DFT results

crystal & case & theory & r(O···H) of the scissile bond in the transition structure [Å] & magnitude of the imaginary vibrational wavenumber at the saddle point, slab kept rigid [cm⁻¹] & net Bader charge on the adsorbate in the activated complex [e] & ZPE(TS) − ZPE(reactant state) [eV] \\
\hline
loss of one H atom from adsorbed CH$_3$OH to the Rh(211) surface, leaving CH$_3$O* and H*, at a CH$_2$CHCH$_2$ precoverage of 2.8 per nm² & 1.07 nm² cell & rev-vdW-DF2 & 1.55 & 546 & -0.31 & -0.21 \\